r2SCAN+rVV10 gives acetylacetone (enol) adsorbed on clean (001) surface of C54-type TiSi2 (1.57 nm² of surface per supercell) (remark: the slab has a lower form) a shortest distance from the molecule's O to the surface's Ti of 1.90 Å, a shortest distance from the molecule's C to the surface's Si of 2.05 Å, an adsorption-induced elongation of the molecule's longest-stretched C-O bond of 14 % and a net Bader charge on the adsorbed molecule of -1.27 e.
r2SCAN+rVV10 predicts that MoOF4 adsorbed on bare TiN(100) (1.16 nm² cell) has a shortest distance from the molecule's O to the surface's Ti of 1.79 Å, a shortest distance from the molecule's F to the surface's Ti of 1.99 Å, a shortest distance from the molecule's Mo to the surface's N of 2.11 Å, an adsorption-induced elongation of the molecule's longest-stretched Mo-O bond of 18 % and a net Bader charge on the adsorbed molecule of -1.66 e.